Simulation summary

BaLi2Se4Sn [I-42m, tetragonal]; r2SCAN+rVV10; volume 26.8 Å³/atom
tetragonal RhBe$_{3}$ [I4/mmm]; r2SCAN; energy above competing phases 44 meV/atom; states at Fermi level 0.24 per eV per atom